DFT results

Ta$_2$VCr$_3$ (No. 166) by r2SCAN meta-GGA => real relative permittivity (n² − k²) at 633 nm 12, imaginary part of the dielectric function at 633 nm 47
VFeZn (No. 156) by r2SCAN meta-GGA => real relative permittivity (n² − k²) at 633 nm 4.3, imaginary part of the dielectric function at 633 nm 28
Mg$_3$Rh$_2$Cu (No. 65) by r2SCAN meta-GGA => real relative permittivity (n² − k²) at 633 nm -8.1, imaginary part of the dielectric function at 633 nm 16
Nb$_2$PtGa (No. 123) by r2SCAN meta-GGA => real relative permittivity (n² − k²) at 633 nm -8.0, imaginary part of the dielectric function at 633 nm 22
Ca$_3$Pt$_2$Ag (No. 123) by r2SCAN meta-GGA => real relative permittivity (n² − k²) at 633 nm -16, imaginary part of the dielectric function at 633 nm 12
BaCo6As4 (I4/mmm) by r2SCAN meta-GGA => real relative permittivity (n² − k²) at 633 nm -2.3, imaginary part of the dielectric function at 633 nm 14
YIr$_2$ (No. 194) by r2SCAN meta-GGA => real relative permittivity (n² − k²) at 633 nm -0.43, imaginary part of the dielectric function at 633 nm 36
LaNiIr (No. 74) by r2SCAN meta-GGA => real relative permittivity (n² − k²) at 633 nm -5.6, imaginary part of the dielectric function at 633 nm 20
Mo$_2$BC (No. 63) by r2SCAN meta-GGA => real relative permittivity (n² − k²) at 633 nm 1.6, imaginary part of the dielectric function at 633 nm 40
RhGa$_2$Al (No. 63) by r2SCAN meta-GGA => real relative permittivity (n² − k²) at 633 nm 11, imaginary part of the dielectric function at 633 nm 21
Sc$_2$Ni$_2$Ag (No. 127) by r2SCAN meta-GGA => real relative permittivity (n² − k²) at 633 nm -3.7, imaginary part of the dielectric function at 633 nm 16
CaYPt$_{10}$ (No. 47) by r2SCAN meta-GGA => real relative permittivity (n² − k²) at 633 nm -11, imaginary part of the dielectric function at 633 nm 21